DFT results

At the r2SCAN meta-GGA level, Sc2SeS2 (Fddd) (temperature: 300) shows a κL along c at 300 K (r2SCAN-BTE) of 4.74 W m-1 K-1. At the Boltzmann equation in r2SCAN level, Tl3BS3 (P21/m) shows a mean relative phonon linewidth at 300 K (BTE, r2SCAN) of 17.43 %. According to r2SCAN meta-GGA, Hf2SnC MAX phase has an average volume per atom of 17.3 Å3/atom. According to the Boltzmann equation for a metal (on r2SCAN's electron-phonon coupling, with PBEsol's spin-orbit correction), Sc3TaRu4 (#139) has an electron λ_mfp (300 K, r2SCAN, any SOC correction applied) of 24.0 nm, a r2SCAN electron-phonon resistivity at 300 K, SOC-corrected where applicable of 5.29 μΩ cm, an electrical resistivity of a square nanowire 8 nm wide at 300 K (r2SCAN, with any SOC correction) of 18.2 μΩ cm, a Drude relaxation time at 300 K of 28.8 fs, a resistivity anisotropy ρ_max/ρ_min (r2SCAN, with any spin-orbit correction) of 1.10 and a r2SCAN electron-phonon resistivity at 300 K in the lowest-resistivity direction, including any SOC correction of 5.12 μΩ cm. According to Boltzmann equation in r2SCAN+U, with Tb's mass set to 45, Tb2NiMnO6 (P21/c) (temperature: 300, grain: 50, mass of: Tb, mass: 45.0) (remark: without scattering by spins) has a r2SCAN+U phonon thermal conductivity in the b direction at 300 K from the Boltzmann transport equation with one element's atomic mass changed of 8.52 W m-1 K-1, a κph ∥ c (300 K, phonon BTE, r2SCAN+U, mass of one atomic species changed) of 9.02 W m-1 K-1 and a r2SCAN+U mean phonon thermal conductivity κph from the Boltzmann transport equation for 50 nm grains at 300 K with the mass of one atomic species altered of 5.35 W m-1 K-1. At the rev-vdW-DF2 level, Pt2Te3 (#166) shows a formation enthalpy of -0.37 eV/atom. According to Boltzmann equation in r2SCAN+rVV10, MgHg2Te3 (Imm2) (temperature: 300) has an isotropic average of the lattice thermal conductivity tensor at 300 K (Boltzmann transport, r2SCAN meta-GGA) of 0.58 W m-1 K-1, a lattice contribution to the thermal conductivity along the least conducting axis at 300 K, calculated by solving the BTE with the r²SCAN functional of 0.44 W m-1 K-1, a max-to-min anisotropy ratio of the phonon thermal conductivity at 300 K from r²SCAN BTE calculations of 1.59, a mean relative phonon linewidth at 300 K (BTE, r2SCAN) of 7.79 % and a relative coherence contribution to the lattice thermal conductivity at 300 K (BTE, r2SCAN) of 15.14 %. According to r2SCAN+U, BaCoO2 (#152) has a ρ of 5.63 g/cm³ and a formation energy with respect to competing phases of -2 meV atom⁻¹. According to r2SCAN meta-GGA, MgV2O5 (#63) has a modulus of rigidity of 41 GPa and a Young's modulus E of 110 GPa. According to HSE06 hybrid DFT, SrTb2Se4 (#62) (remark: 4f levels left out) has a computed direct band gap of 2.18 eV. At the r2SCAN meta-GGA level, DyAgTl2 (I4/mmm) shows an intrinsic coherence length ξ0 from r²SCAN of 2009 nm, a r2SCAN London penetration depth λL in the clean limit of 49 nm, an electron–phonon coupling constant times mean square phonon energy in r2SCAN of 33 meV² and a r2SCAN logarithmically averaged phonon energy ħω_log of 6.6 meV. At the r2SCAN meta-GGA level, AgCu2SbS4 (#31) shows a compression modulus of 68 GPa.